DFT results

DFT-PBEsol predicts that a (101̄0)-oriented surface of hexagonal iron palladium (P6₃/mmc, hexagonal) (4.6 Å thick) has a DOS within ~0.2 eV of E_F of 0.820 states/eV per atom, a spin polarization near the Fermi level of -61.17 % and a maximum local spin moment of 2.880 Bohr magnetons. DFT-PBE predicts that a neutral Ti vacancy in MnTiO3 (R3c) (40-atom cell) has an average outward displacement of the defect's nearest neighbors of 0.330 angstrom and a largest displacement of a host atom of 0.398 angstrom. DFT-r2SCAN predicts that the neutral Ge(Se) defect in tetragonal GaAuGeSe₄ (I4̄, tetragonal) (35-atom host supercell) has a calculated largest energy gap near the Fermi level of 0.487 eV and a calculated E_LUMO − E_HOMO of 0.487 eV. PET-OMat-S+D3(BJ) (machine-learned potential) gives rhombohedral Al₂PAs (R3m, rhombohedral) an average volume per atom of 21 Å³/atom. DFT-PBEsol predicts that the (110) surface of Nb2Cr2CN (P4mm) (6.4 Å film) (remark: doubtful) has a surface energy per unit area of 2.2 J m-2. DFT (LDA) gives GaAl2As3 (P3m1) (remark: doubtful: it includes the strain energy of another functional's geometry) a formation energy from the elements of -0.4 eV per atom. AM05 predicts that the (110) surface of SnGe (F-43m) (8.8 Å film, hydrogen-capped) has an ionization potential of 4.4 eV. DFT-PBEsol gives a (100)-oriented surface of tetragonal CoYSrO₄ (I4mm, tetragonal) (3.7 Å thick) a surface energy per unit area of 1.0 J m-2. DFT-PBE gives a 2D sheet of 3R-MoSSe (layer number N = 1) (remark: doubtful) an E_vac − E_CBM of 3.5 eV. DFT (LDA) predicts that the neutral V(S) defect (site 3 of 3) in trigonal Zr₂S₃Se (P3m1, trigonal) (relative to the pure elements, supercell of 54 atoms) (remark: doubtful: it includes the strain energy of another functional's geometry) has a formation enthalpy of 3.5 eV. PBE+D3(BJ) gives a 2D sheet of monoclinic GaInSe₂ (Cm, monoclinic) (layer number N = 1) a CBM effective mass of 0.16 m_0. revTPSS predicts that In substituting for Si in Hf2SnSiO8 (I-4m2) (1 in 4) has a net spin magnetisation per cell of 1 Bohr magnetons and a maximum local spin moment of 0.094 Bohr magnetons.